Calculated properties

RbCuO2 [Cmcm], (100) surface, 7.3 Å film
functional: HSE06
theoretical electronic band gap: 2.4 eV

monoclinic BaSr$_{4}$Ca$_{8}$(100) slab [C2/m], d$_{slab}$ = 6.3 Å
functional: HSE06
theoretical electronic band gap: 0.0 eV

PtNi6 [R-3]
functional: HSE06
theoretical electronic band gap: 0.0 eV

monoclinic Rb$_{2}$CaSn$_{2}$Se$_{4}$(010) slab [C2/m], d$_{slab}$ = 8.3 Å
functional: HSE12
theoretical electronic band gap: 2.0 eV

orthorhombic MgZnVO$_{4}$ [Imma]
functional: HSE06
remark: doubtful: the cells may differ in a second way, such as a distortion that only some of them made, so their differences needn't come from the stated change
theoretical electronic band gap: 2.3 eV

monoclinic WMoO$_{6}$ [Pm], atomically thin sheet, 1 layer thick
functional: rev-vdW-DF2
theoretical electronic band gap: 1.2 eV

tetragonal RaBe$_{2}$P$_{2}$(100) slab [I4/mmm], d$_{slab}$ = 9.4 Å
functional: HISS
theoretical electronic band gap: 0.9 eV

tetragonal Mg$_{4}$FeRh$_{5}$(101) slab [P4/mmm], d$_{slab}$ = 6.0 Å
functional: PBEsol+DMFT
theoretical electronic band gap: 0.0 eV